Task: estimate the DD-r²SCAN result for a ruthenium dopant on a hafnium site in monoclinic HfO2 (P21/c) (net magnetization 2 μB (q = +2), 3 μB (q = +1)) (remark: a lower electronic state was found; the host also self-traps holes; from an extrapolated curve; such barriers missed their lab check, and real ones can be far lower).
Answer: classical hole trapping barrier from configuration-coordinate potential energy curves, defect charge +1 before capture 0.07 eV and Marcus barrier for valence-band hole capture by the +1 charge state 0.08 eV